First-principles data

[PBEsol] RbMg4ScAs4 in No. 10, +3% biaxial (001) strain at constant perpendicular cell length (remark: doubtful): effective mass of electrons = 0.43 m_e
[LDA] B2NP in No. 156: effective mass of electrons = 0.41 m_e
[PBE] phenacite-type germanium nitride, (0001) in-plane biaxial strain of +2%: effective mass of electrons = 0.21 m_e
[LDA] InS (indium monosulfide), two-dimensional crystal, strained -0.5% along both in-plane axes: effective mass of electrons = 0.36 m_e